compound	case	functional	remark	single stable charge state over the full range of EF in the Si gap [e]
interstitial H near the interface of SiO2 on Si(001) under 1.5% biaxial compression	0.5 Å into the amorphous SiO2 from interface 1, bonded to 1 Si at charge +1, bonded to 1 Si at charge -1	HISS	one site in one model; shallow levels aren't counted	1